First-principles data

Ti_1 on clean NiAl(110) (unreacted with the surface) was studied in r2SCAN+rVV10 (remark: this method missed its lab check), where its E_bind vs. free atom (> 0 if bound) equals 3.90 eV.
The (Si_Al–Y_Al) defect complex in wurtzite aluminium nitride [P63mc, No. 186] (charge 0, spin 1/2, about C1 symmetry, nucleus: Al with 4 N at 1.87 to 1.90 Å, 3.13 Å from the atom with the most spin) was studied in r2SCAN on HSE06 geometries, where its ²⁷Al quadrupolar coupling constant equals -2.37 MHz and its net unpaired spin inside the atomic Voronoi polyhedron equals 0.015 electrons.
Within detailed balance with unit sticking on r2SCAN+rVV10//rev-vdW-DF2, CO adsorbed on Al/Cu-terminated η2-CuAl (001) (b < c < a axis convention) (remark: the same calculation in rev-vdW-DF2 missed its lab check on binding energies) is found to have a log10 of the desorption rate constant in s⁻¹ at 200 °C of 7.4, a log10 of the desorption rate constant in s⁻¹ at 300 °C of 8.7 and a log10 of the desorption rate constant in s⁻¹ at 400 °C of 9.6.
oxygen in-diffusion at the stepped Rh(211) surface (the most weakly bound atom of an adsorbed layer of 5.6 O atoms/nm² (4 per cell), with the others left on the surface, from its most stable site up to 2.15 Å deep to that 2.15 to 4.3 Å deep) was studied in rev-vdW-DF2 (remark: not checked against measurements), where its overall ΔE‡ (no ZPE correction) equals 1.97 eV, its ZPE(TS) − ZPE(IS) equals -0.03 eV and its frequency factor at 300 °C equals 8.6e+12 s⁻¹.